At the RPBE level, a (10-11)-oriented surface of C40 TiSi2 (P6_222) shows a RPBE molecular adsorption energy of N2 of -0.12 eV.